{"formula": "gaseous SiH2BrI", "case": "name: bromoiodosilane", "xc": "ωB97M-V without VV10//ωB97X-D3(BJ)", "permanent dipole moment (PDM) [D]": 0.96}
{"formula": "short-circuited Mo(110)/Pca2_1-Hf0.5Zr0.5O2(001)/Mo(110) heterostructure", "case": "8 cation planes thick, ordered alloy, bcc Mo strained to fit the film, abrupt single-domain model, polarization counted from cubic fluorite, polarized from bottom to top, with one O vacancy between cation planes 7 and 8 from the bottom, on a site that is fourfold in the bulk, one per 79 Å², neutral cell, planes counted from the interface that the polarization points away from", "xc": "r2SCAN+rVV10", "remark": "not checked against measurements", "layer-resolved density of states at E_F for cation layer 7 [per eV per cation]": 0.015, "layer-resolved density of states at E_F for cation layer 8 [per eV per cation]": 0.16}
{"formula": "non-polar orthorhombic (Pbcn) HfO2 with Ce on 6.25% of the cation sites, with the dopants filling adjacent cation planes in turn, normal to the polar phase's c axis", "case": "stress-free, Hf30Ce2O64 cell", "xc": "r2SCAN", "remark": "not checked against measurements", "calculated band gap E_g (counting any defect levels) [eV]": 2.52}
{"formula": "a rearranged form of amorphous Si3N4 with NH2 and NH, after replacing 2.6 NH2 per nm² by Cl", "case": "1.16 nm² cell", "xc": "HSE06//r2SCAN+rVV10", "remark": "one patch of a glass that a learned potential made", "modification-induced vacuum level shift, measured against the potential deep inside the slab [eV]": 0.91}
{"formula": "gas-phase reaction BiH2Et → BiH + C2H6", "xc": "ωB97M(2)//PBE0-D3(BJ)", "remark": "not checked against measurements; a structure keeps a stray imaginary mode; the products need a change of spin", "ΔH‡ (298 K), one step [kJ mol⁻¹]": 147.7}
{"formula": "unsupported (111) thin film of brookite-phase TiO2 with 5 cation layers", "case": "Miller indices referred to a 9.2 × 5.4 × 5.1 Å cell, clean surface", "xc": "r2SCAN on r2SCAN+rVV10 geometries", "remark": "not checked against measurements; these methods wrongly put other TiO2 phases below rutile", "excess energy over the rutile-type (P42/mnm) bulk crystal [meV per cation]": 201.9, "E_rel of the parent bulk (ref. bulk rutile, P42/mnm) [meV per cation]": -28.7}
{"formula": "InGaZnO4 (amorphous, low density, 5.53 g/cm³)", "case": "Zn atom (bonded to 3 O at 1.82 to 2.06 Å), pristine, quenched model 2", "xc": "r2SCAN with semicore states", "remark": "such values missed their lab check; a learned potential made the glass", "QCC C_Q for Zn-67 [MHz]": -51.9}
{"formula": "La-doped tetragonal (P42/nmc) ZrO2 with La on 6.25% of cation sites and compensating vacancies on 1.56% of O sites", "case": "film constrained in plane to the (111) net of the polar phase, biaxially strained by +1%, own lowest-energy orientation, alloy modeled by one Zr30La2O63 SQS", "xc": "r2SCAN+rVV10", "remark": "not checked against measurements", "ε_∞ (mean)": 5.03}
{"formula": "baddeleyite-type HfO2", "case": "Ru in an interstitial position, charge +1, spin 1/2, about Ci symmetry, nucleus: Hf with 7 O at 2.03 to 2.28 Å, 4.72 Å from the atom with the most spin, mean of 2 alike", "xc": "HSE06", "remark": "hardly checked against measurements for such a metal; the isotropic part lacks core polarization", "A_iso(¹⁷⁷Hf) [MHz]": 9.73, "¹⁷⁷Hf anisotropic hyperfine parameter b (A∥ = a + 2b) [MHz]": 0.86}
{"formula": "amorphous phase of In-Ga-Zn-O with 2:1:3 cation stoichiometry", "case": "Zn atom (bonded to 4 O at 1.88 to 2.09 Å), pristine, quenched model 2", "xc": "HSE06 on r2SCAN geometries", "remark": "such values missed their lab check; a learned potential made the glass", "QCC C_Q for Zn-67 [MHz]": -25.7}
{"formula": "amorphous In-Ga-Zn oxide (In:Ga:Zn = 10:1:1)", "case": "In atom (neighbours O at 2.08, 2.14, 2.16, 2.24, 2.26 and 2.29 Å; nearest metal Ga at 2.99 Å; 2.6 Å from the defect) at interstitial H (charge +1; as a hydroxyl; nearest metals In at 2.6 Å, In at 2.7 Å, In at 2.7 Å, Ga at 2.9 Å and In at 3.0 Å)", "xc": "HSE06 ΔSCF on r2SCAN geometries", "remark": "not checked against measurements; a learned potential made the glass; without the cell's charged background, about 0.2 eV higher per unit of positive charge", "ΔBE(In 3d) relative to the In mean in the defect-free film [eV]": 0.33}
{"formula": "monoclinic P21/c HfO2 with 3.12% cation-site Mg doping and 1.56% of O sites vacant for charge compensation", "case": "film constrained in plane to the (001) net of the polar phase, biaxially strained by +2%, own lowest-energy orientation, alloy modeled by one Hf31MgO63 SQS", "xc": "r2SCAN+rVV10", "volume per cation site [Å3]": 34.35, "σ_in-plane, mean (+ tensile, − compressive) [GPa]": -0.1}
{"formula": "α-cristobalite SiO2(101) with 4.9 single silanols per nm²", "case": "etch step (*O)3SiCl + Cl2(g) → (*O)2SiCl2 + *OCl (Cl2 breaking the Si-O back bond), 1.63 nm² cell", "xc": "transition-state theory on HSE06-D3(BJ)//r2SCAN+rVV10 with a ωB97M-V cluster correction", "remark": "r2SCAN+rVV10 missed its lab check on barriers; a lower path may exist", "log10 of the forward rate per vacant site (s⁻¹) from the gas at a reactant partial pressure of 1 Torr and 25 °C": -51.1, "log10 of the forward rate per vacant site (s⁻¹) from the gas at a reactant partial pressure of 1 Torr and 250 °C": -28.5, "log10 of the forward rate per vacant site (s⁻¹) from the gas at a reactant partial pressure of 1 Torr and 600 °C": -16.2, "log10(k/s⁻¹) for barrier crossing from the adsorbed state at 25 °C": -46.6, "log10(k/s⁻¹) for barrier crossing from the adsorbed state at 250 °C": -21.7, "log10(k/s⁻¹) for barrier crossing from the adsorbed state at 600 °C": -8.5}
{"formula": "loss of one H atom from adsorbed CH3CHCH to the Al/Rh-terminated RhAl(110) surface, leaving CH3CCH* and H*", "xc": "harmonic transition-state theory on rev-vdW-DF2", "remark": "this method missed its lab check on barriers", "log10 of the forward rate constant in s⁻¹ at 200 °C": 7.4, "log10 of the forward rate constant in s⁻¹ at 300 °C": 8.4, "log10 of the forward rate constant in s⁻¹ at 400 °C": 9.1, "log10 of the backward rate constant in site⁻¹ s⁻¹ at 300 °C and unit coverages": 3.4}
{"formula": "loss of one Cl atom from adsorbed Al(CH3)ClI to the Al/Sc-terminated Al3Sc(111) surface, leaving Al(CH3)I* and Cl*", "xc": "rev-vdW-DF2", "remark": "this method missed its lab check", "forward activation barrier from the adsorbed reactant [eV]": 0.31, "energy of the activated complex relative to the reactant in the gas phase [eV]": -1.78}
{"formula": "2H-WSe2", "case": "H replacing Se", "xc": "r2SCAN+rVV10 with HSE06 band edges", "remark": "this method missed its lab check", "q_max (stable charge states) [e]": 1, "lowest stable charge state [e]": -1}
{"formula": "Ruddlesden-Popper Sr3Zr2O7", "case": "(001) film at +2% biaxial strain, space group Cmc21, the ideal Ruddlesden-Popper cell's axes a ≤ b", "xc": "LDA", "remark": "the same calculation in PBEsol on the r2SCAN+rVV10 structure missed its lab check", "optical relative permittivity parallel to a": 4.37, "high-frequency dielectric constant along b": 4.37, "high-frequency relative permittivity parallel to the c axis": 4.31}
{"formula": "SiF3 on Si-terminated tetragonal MoSi2(112)", "xc": "rev-vdW-DF2", "Bader charge on the adsorbate (net) [e]": -0.31, "adsorption-induced work function shift Δφ for a surface area of 1.24 nm² per adsorbate [eV]": 0.56, "highest harmonic vibrational frequency of the adsorbate [cm^-1]": 896}
{"formula": "amorphous phase of In-Ga-Zn-O with 3:2:1 cation stoichiometry", "case": "O atom (bonded to 1 In, 1 Ga and 1 Zn; to 2 In, 1 Ga and 1 Zn without the defect; 2.85 Å from the defect) at an O vacancy (charge 0; the missing O was bonded to 3 In and 1 Ga; nearest metals In at 1.4 Å, Ga at 2.1 Å, In at 2.3 Å, In at 2.6 Å and Zn at 3.3 Å)", "xc": "r2SCAN", "remark": "not checked against measurements; a learned potential made the glass; it may ionize in a larger cell; with the core hole its sign may differ", "initial-state contribution to the O 1s binding energy shift from the average over O atoms in the defect-free film [eV]": 0.02, "initial-state oxygen 1s core-electron binding energy minus that of the same atom without the defect [eV]": -0.16}
{"formula": "WO2F on Si-terminated tetragonal WSi2(112)", "xc": "rev-vdW-DF2", "remark": "this method missed its lab check on binding energies", "harmonic Gibbs free energy of adsorption at 10 Pa and 200 °C [eV]": -3.11, "harmonic Gibbs free energy of adsorption at 10 Pa and 300 °C [eV]": -2.80, "harmonic Gibbs free energy of adsorption at 10 Pa and 400 °C [eV]": -2.50}
{"formula": "cubic In2O3", "case": "Rh replacing In, 8a site, CN = 6 (O), d_avg = 2.18 Å", "xc": "r2SCAN", "rhodium Bader net charge at a total defect charge of +3 [e]": 1.92, "rhodium Bader net charge at a total defect charge of +2 [e]": 1.84, "rhodium Bader net charge at a total defect charge of +1 [e]": 1.67, "rhodium Bader net charge at a total defect charge of 0 [e]": 1.39}
{"formula": "N2H4(a) → 2 NH2(a) over Ni(111)", "xc": "optB88-vdW//rev-vdW-DF2", "remark": "not checked against measurements", "Δ_rE for separately adsorbed species [eV]": -1.46}
{"formula": "clean (100)-oriented TiN surface", "case": "reaction Mo(MeCp)(CO)2(NO) → O* + C8H7MoNO2* (Mo(MeCp)(CO)2(NO) = dicarbonyl(methylcyclopentadienyl)(nitrosyl)molybdenum), at a gas pressure of 10 Pa, in a 1.16 nm² simulation cell", "xc": "transition-state theory on rev-vdW-DF2//r2SCAN+rVV10", "remark": "this method missed its lab check on sticking probabilities", "log10 of the site-normalized net reaction rate in s⁻¹ at 150 °C, with competing channels neglected": 4.2, "log10 of the site-normalized net reaction rate in s⁻¹ at 250 °C, with competing channels neglected": 4.2, "log10 of the site-normalized net reaction rate in s⁻¹ at 350 °C, with competing channels neglected": 4.1, "log10 of the site-normalized net reaction rate in s⁻¹ at 450 °C, with competing channels neglected": 4.1}
{"formula": "reaction C6F12O(g) + e⁻ → CF3CFC(O)CF2CF3⁻(g) + CF3⁺(g) + e⁻", "case": "parent molecule: perfluoro(2-methyl-3-pentanone)", "xc": "r2SCAN-D4//ωB97X-D3(BJ)", "remark": "not checked against measurements", "0 K thermochemical threshold energy [eV]": 8.88}